Relaxed structures from a DFT study of the aqueous cleavage of the Si-O bond of Si(OH)F2-OSiH3 (a cluster model of SiO2) by HF; 3 further explicit waters

They can include metastable forms and fragments. Learned potentials proposed many of the starting structures.

The products' complex (3 F, 11 H, 5 O and 2 Si atoms, singlet), relaxed in B3LYP-D4 in a continuum of water:
21
pbc="F F F"
O -1.366 -1.048 1.737
Si -1.895 -1.708 0.404
F -3.313 -2.374 0.682
F -0.979 -2.875 -0.173
O 1.077 -0.436 -0.757
Si 1.568 -1.517 -1.905
F -2.128 -0.7 -0.805
O -0.055 1.919 -1.209
O 0.883 0.118 1.898
O 0.096 2.751 1.449
H -0.454 -0.569 1.836
H 0.445 -1.901 -2.798
H 2.069 -2.707 -1.181
H 2.658 -0.951 -2.741
H -0.07 2.283 -0.294
H 0.634 0.424 -1.014
H -0.986 1.843 -1.467
H 1.179 -0.117 0.987
H 0.668 1.077 1.838
H 0.704 3.486 1.626
H -0.734 3 1.888
